KRbCd2Sb2Cl12 in C2, no. 5 was studied in PET-OMat-S (machine-learned potential), where its V/N equals 33.5 Å³/atom.
Mn4Pt2ZnCu in C222, no. 21 was studied in BEEF-vdW, where its net magnetization equals 0.01 μB/atom.
PtGe4S3Te2 in I4mm, no. 107 was studied in r²SCAN, where its V/N equals 22.3 Å³/atom.
Within AK13, paraelectric barium aluminate (ε_[0001] = +1.2%, uniaxial) (remark: doubtful) is found to have a directional harmonic mean hole mass ⟨1/m_h*⟩⁻¹ of 2.581 m₀.
LiCu2SbSe4 in I-42m, no. 121 was studied in SCAN+rVV10, where its V/N equals 23.1 Å³/atom.
Within r²SCAN+rVV10, Pb2Li2STeF2 in P4mm, no. 99 (fixed Ba2Li2STeF2 cell) is found to have a mean nearest-neighbour (NN) spacing of 2.574 Å and an average of the 4 shortest interatomic distances from the Pb site of 2.596 Å.
Within r²SCAN, In2AgAu3Sn3 in P3m1, no. 156 is found to have a unit-cell edge length a of 4.667 Å, a unit-cell parameter c of 11.26 Å, a calculated density of 10.04 g/cc and a mean nearest-neighbour (NN) spacing of 2.805 Å.
Within r²SCAN, RbRhS2 in R-3m is found to have a compression modulus of 71 GPa.
Within rSCAN, Li2MgSnS4 in I-4, no. 82 is found to have a CBM effective mass of 0.44 m₀.
Within r²SCAN, ZnAuSb in P63mc is found to have a DOS within ~0.2 eV of E_F of 0.352 states/eV per atom.
Within r²SCAN, Ge4Sn2STe5 in P3m1, no. 156 is found to have a formation energy of -0.12 eV per atom.
Sc4Fe2O in I4/mmm, no. 139 was studied in HSE, where its max. atomic spin moment m_s equals 2.773 μ_B.
Mg4Zn3Se5Te2 in R3m, no. 160 was studied in GGA-PBEsol, where its formation energy equals -0.76 eV per atom.
Within RS-DDH, C2N2S in Pbca, no. 61 (biaxially strained by +3% in the (100) plane, cell otherwise fixed) is found to have a theoretical smallest valence-to-conduction band gap at the same k-point of 6.863 eV.
Al3PAsSb in P3m1, no. 156 (fixed Ga3PAsSb cell) was studied in GGA-PBEsol (remark: doubtful: the gap is so narrow that the bands may be inverted), where its directional harmonic mean hole mass ⟨1/m_h*⟩⁻¹ equals 0.276 m₀.
Within AM05, Cs2InSb in P21/m, no. 11 (ε_[010] = +1%, uniaxial) (remark: doubtful) is found to have a CBM effective mass of 0.62 m₀.
Au2CuBi in P4/mmm, no. 123 was studied in HSE, where its DOS within ~0.2 eV of E_F equals 0.276 states/eV per atom and its Fermi velocity averaged over the Fermi surface equals 9.816 10⁵ m/s.
Within BEEF-vdW, Au4Sn in I4/m is found to have a V/N of 19.9 Å³/atom.
Within optB88-vdW, Ag4Sn in C2/m (remark: doubtful) is found to have a DOS within ~0.2 eV of E_F of 0.267 states/eV per atom.
Within r²SCAN+rVV10+SOC, BaSrSbCl in R3m is found to have a CBM effective mass of 0.42 m₀.
RuCoPtAl in F-43m was studied in GGA-PBEsol, where its V/N equals 13.3 Å³/atom.
Within GGA-PBEsol, Cr3Fe5 in Cmmm, no. 65 ((001)-plane biaxial strain: +2%) (remark: doubtful) is found to have a unit-cell edge length a of 7.085 Å, a lattice parameter b of 7.096 Å, a unit-cell parameter c of 3.386 Å, a calculated density of 8.492 g/cc, a mean nearest-neighbour (NN) spacing of 2.440 Å and a smallest first-neighbour distance of chromium of 2.424 Å.
NbMnCoPt in Pmmm, no. 47 was studied in r²SCAN (remark: doubtful), where its formation energy equals -0.34 eV per atom.
Within HSE, Nb2CoAl4 in Cm, no. 8 (alternating spin-up and spin-down (110) planes) is found to have a DOS within ~0.4 eV of E_F of 0.214 states/eV per atom and a max. atomic spin moment m_s of 1.863 μ_B.
Within GGA-PBEsol, Y3GeN in Pm-3m, no. 221 (fixed La3GeN cell) is found to have a mean nearest-neighbour (NN) spacing of 2.687 Å and an average of the 2 shortest interatomic distances from the Y site of 2.482 Å.
YLuAl2O6 in P-3m1, no. 164 was studied in DD-r²SCANH, where its theoretical energy gap equals 6.54 eV.
Within rev-vdW-DF2, Mo2TaSe2Te4 in P3m1, no. 156 is found to have a V/N of 24.9 Å³/atom.
double perovskite strontium aluminum tantalate was studied in GGA-PBEsol, where its theoretical energy gap equals 3.61 eV.
yuanjiangite (AuSn) ((0001)-plane biaxial strain: -2%) was studied in AM05 (remark: doubtful), where its strain energy per atom equals 9.435 meV atom⁻¹.
Within r²SCAN, Mg2Fe3Al in R-3m, no. 166 is found to have a net magnetization of 1.20 μB/atom.
SbNiF6 in R-3, no. 148 (at 6 gigapascals) was studied in GGA-PBEsol, where its net magnetization equals 0.16 μB/atom.
Sn3S4Te2 in P3m1, no. 156 was studied in rSCAN, where its theoretical energy gap equals 0.00 eV.